| Formula | Symmetry | Method | Result |
|---|---|---|---|
| orthorhombic potassium hafnium oxide (K2Hf2O5) | Pnna, no. 52 | the study of doping limits (r2SCAN, against HSE06's band edges) | CBM energy minus n-type Fermi-level pinning energy 1.75 eV |
| NdZnSbO | P4/nmm | the study of doping limits (r2SCAN, against HSE06's band edges) | CBM energy minus n-type Fermi-level pinning energy 0.32 eV; p-type Fermi level limit above E_v -0.98 eV; lower of the n-type and p-type doping limits -0.98 eV |
| YSc3O6 | P21/m | the study of doping limits (r2SCAN, against HSE06's band edges) | CBM energy minus n-type Fermi-level pinning energy -0.84 eV; p-type Fermi level limit above E_v 0.84 eV |
| monoclinic mercury cadmium telluride (Hg2CdTe3) | Cc, no. 9 | the study of doping limits (r2SCAN+rVV10, against HSE06's band edges) | CBM energy minus n-type Fermi-level pinning energy -0.42 eV; p-type Fermi level limit above E_v -0.31 eV; lower of the n-type and p-type doping limits -0.42 eV |